First-principles data

WIr2 (Cmcm); r²SCAN; atomic volume: 15 Å³/atom